Hf2Pd2Au in #63
functional: r²SCAN
adsorption energy E_ads of H at the r2SCAN level: -1.09 eV
adsorption energy E_ads of N at the r2SCAN level: -1.96 eV
r2SCAN-calculated ΔΔE_ads(H − N): 0.869 eV

TiGeTe6 in #12, Al_i center
functional: the study of a defect (r2SCAN+rVV10, against HSE06's band edges)
E_form (mid-gap Fermi level, growth conditions favoring the defect): 1.53 eV
interstitial E_f at E_F = E_g/2 (elemental chemical potential): 0.26 eV

TiS2 in R-3m
functional: HSE06+D3
formation energy: -1.43 eV atom⁻¹
experiment: TiS2 (A (low-temperature solid), P-3m1): formation enthalpy = -407.1 kJ/mol (298 K)

Ag2MgGeSe2S2 in #5
functional: HSE06
computed smallest valence-to-conduction band separation at the same k-point: 1.58 eV
computed band gap with SOC: 1.55 eV

elpasolite Cs2NaGdBr6
functional: r²SCAN
formation energy: -2.09 eV atom⁻¹

Ce3Ni2Sn7 in Cmmm
functional: r²SCAN
remark: the magnetic order is undecided
highest magnetic moment on any atom: 1.05 Bohr magnetons
net magnetization: 0.03 T
abs(P(E_F)): 14 %

CaMg2As2 in #164
functional: HSE06+D3
formation energy: -1.11 eV atom⁻¹

Tm3Mg2Al in #164
functional: r²SCAN
formation energy: -0.22 eV atom⁻¹